First-principles data

interstitial-type O defect near the interface of an orthorhombic HfO2(100) layer on non-crystalline SiO2 (host a-SiO2, depth from interface 2: 6.2 Å, bonded neighbors: 2 Si at q = 0, 2 Si at q = -2) was studied in r2SCAN (remark: one site in one model; shallow levels aren't counted; its depth differs with its charge), where its favored charge state at EF = EV of orthorhombic HfO2 equals 0.00 e and its lowest-energy charge state with the Fermi level at the conduction-band minimum of orthorhombic HfO2 equals -2 e.